Relaxed structures from a DFT study of these cases:
- bulk polar (Pca21) HfO2; stress-free
- bulk CsCl-type IrAl; stress-free
- a shorted capacitor of polar (Pca21) HfO2 (001) between IrAl(110) electrodes; 8 cation planes thick, CsCl-type IrAl strained to fit the film, abrupt single-domain model

They can include metastable forms, forms that only their symmetry keeps from distorting, and reference structures, such as a clean host or a free molecule. Many lattices were held, and may come from another functional. Learned potentials proposed many of the starting structures, and made any amorphous part.

A periodic stack of film and electrode (30 Al, 48 Hf, 30 Ir and 96 O atoms), relaxed in r2SCAN+rVV10 with its third lattice vector free:
204
Lattice="5.2214 0 0 0 15.0354 0 -2.0492 -0.5706 31.1709" pbc="T T T"
Hf 2.376 12.519 0.025
O 0.647 6.441 0.609
O 0.716 1.401 0.693
O 3.313 5.894 0.721
O 3.264 10.854 0.679
O 0.68 11.486 0.696
O 3.286 0.826 0.942
O 3.887 8.463 0.99
O 1.337 3.812 1.143
O 1.267 13.874 1.14
O 3.957 3.392 1.212
O 1.26 8.815 1.203
O 3.907 13.415 1.175
Hf 0.031 7.448 2.407
Hf 2.665 9.787 2.437
Hf 0.093 2.398 2.485
Hf 2.685 4.784 2.454
Hf 0.069 12.461 2.494
Hf 2.667 14.786 2.554
O 1.779 6.464 3.131
O 4.436 10.746 3.135
O 4.445 0.722 3.238
O 1.809 1.43 3.235
O 4.432 5.748 3.162
O 1.826 11.477 3.154
O 3.71 8.396 3.632
O 3.727 3.393 3.713
O 1.122 3.795 3.702
O 1.098 8.8 3.698
O 3.739 13.392 3.73
O 1.114 13.807 3.729
Hf 2.343 2.441 5.01
Hf -0.278 4.757 4.98
Hf 2.316 7.435 4.959
Hf -0.278 9.762 4.971
Hf 2.336 12.438 5.01
Hf -0.271 14.787 5.032
O 3.183 5.73 5.646
O 3.183 10.721 5.644
O 0.567 11.471 5.645
O 3.186 0.712 5.679
O 0.586 1.459 5.696
O 0.584 6.465 5.661
O 3.892 3.389 6.242
O 1.275 3.811 6.241
O 3.883 8.381 6.205
O 1.274 8.811 6.228
O 3.882 13.395 6.247
O 1.279 13.813 6.244
Hf 0.074 2.435 7.516
Hf 2.683 4.765 7.504
Hf 0.075 7.444 7.498
Hf 2.686 9.752 7.5
Hf 0.067 12.439 7.509
Hf 2.678 14.778 7.517
O 1.843 11.48 8.138
O 4.45 0.705 8.158
O 1.836 1.469 8.173
O 4.446 5.728 8.165
O 1.829 6.476 8.175
O 4.446 10.714 8.156
O 1.133 13.817 8.746
O 3.746 3.39 8.758
O 1.139 3.811 8.765
O 3.751 8.38 8.757
O 1.138 8.814 8.764
O 3.746 13.397 8.751
Hf 2.337 2.438 10.019
Hf -0.271 4.767 10.02
Hf 2.334 7.448 10.031
Hf -0.283 9.75 10.033
Hf 2.337 12.43 10.007
Hf -0.272 14.774 10.009
O 3.168 0.693 10.628
O 3.164 10.692 10.646
O 0.552 11.492 10.623
O 0.567 1.477 10.664
O 3.183 5.719 10.672
O 0.579 6.482 10.69
O 1.261 13.813 11.242
O 3.886 3.386 11.272
O 1.277 3.817 11.291
O 3.876 8.364 11.305
O 1.269 8.819 11.301
O 3.882 13.39 11.253
Hf 0.086 2.459 12.519
Hf 2.702 4.785 12.536
Hf 0.069 12.407 12.513
Hf 2.665 14.764 12.472
Hf 0.107 7.45 12.561
Hf 2.708 9.754 12.556
O -0.774 0.704 13.078
O 1.856 1.489 13.139
O -0.706 10.622 13.066
O 1.895 11.528 13.06
O -0.718 5.692 13.153
O 1.889 6.525 13.176
O 3.732 13.395 13.747
O 1.145 13.838 13.733
O 3.774 3.384 13.791
O 1.166 3.84 13.824
O 3.812 8.345 13.875
O 1.191 8.835 13.857
Hf -0.31 -0.229 14.901
Hf 2.328 2.44 14.994
Hf -0.272 4.792 15.043
Hf 2.282 12.441 14.997
Hf 2.35 7.465 15.106
Hf -0.277 9.736 15.063
O 0.417 11.603 15.306
O 3.106 10.613 15.405
O 0.489 1.553 15.515
O 3.134 0.684 15.604
O 3.151 5.677 15.561
O 0.54 6.569 15.599
O 3.862 13.434 16.223
O 1.134 13.969 16.227
O 3.819 3.349 16.302
O 1.233 3.791 16.434
O 3.787 8.387 16.536
O 1.238 8.877 16.451
O 2.039 11.964 17.285
Hf 0.06 12.483 17.316
Hf 0.03 2.33 17.413
Hf 2.658 10.055 17.442
Hf 2.675 14.649 17.45
Hf 2.773 4.704 17.532
Hf 0.121 7.422 17.581
O -0.549 10.622 17.71
O -0.686 5.618 17.889
O 1.278 0.937 17.952
O 1.836 6.378 17.997
O 3.849 1.076 18.105
Al -0.192 10.77 19.653
Al 3.697 1.001 19.921
Al 1.775 6.108 19.876
Ir -0.8 13.339 19.886
Ir 2.712 3.571 20.046
Ir 1.096 0.934 20.057
Al 0.107 3.515 20.12
Ir -0.858 6.023 20.071
Ir 0.862 8.514 20.09
Al 3.491 8.468 20.086
Ir 2.505 10.836 20.145
Al 1.808 13.349 20.076
Al 0.055 -0.372 22.023
Ir 2.696 -0.345 22.114
Ir -0.763 2.138 22.126
Al 1.855 2.18 22.103
Al 3.583 4.722 22.131
Al 0.092 7.225 22.105
Al 3.538 12.201 22.058
Ir 0.972 4.729 22.161
Ir 2.707 7.217 22.16
Ir -0.805 9.743 22.186
Al 1.786 9.717 22.186
Ir 0.899 12.214 22.169
Al 0.093 3.427 24.144
Al 3.457 0.846 24.199
Ir 0.868 0.855 24.226
Ir 2.708 3.408 24.209
Ir -0.706 6.02 24.246
Al 1.922 6.016 24.186
Ir 0.978 8.487 24.239
Al 3.585 8.506 24.226
Al 0.056 10.973 24.246
Ir -0.863 13.429 24.22
Al 1.766 13.443 24.235
Ir 2.668 10.98 24.26
O 0.124 3.382 25.985
Al -1.413 4.682 26.244
Al 1.576 2.191 26.329
Ir 1.277 5.064 26.282
Ir 2.802 7.344 26.318
Ir -0.762 9.735 26.331
Ir 0.861 12.19 26.331
Al -0.069 -0.447 26.359
Ir 2.514 -0.445 26.393
Ir -1.198 1.822 26.354
Al 0.149 7.315 26.366
Al 1.828 9.74 26.398
Al -1.727 12.205 26.456
Ir 2.719 3.696 28.161
Ir 0.642 0.971 28.269
Ir -0.626 5.923 28.327
Al -1.628 8.451 28.403
Al -0.011 10.965 28.379
Al 1.823 13.273 28.433
Al 2.002 6.084 28.454
Ir 1.059 8.349 28.519
Ir 2.582 10.837 28.522
Ir -0.941 13.571 28.637
Al -1.796 1.148 28.724
Al 0.064 3.57 28.782
O -1.336 2.789 29.824
O 2.068 0.868 29.877
O -0.693 8.515 29.958
O 0.979 13.489 29.992
O 1.206 3.444 30.119
Hf 0.419 1.801 31.118
Hf 0.219 6.886 31.088
Hf 2.919 9.365 31.094
Hf 2.895 4.157 31.152
Hf 2.791 14.34 31.155
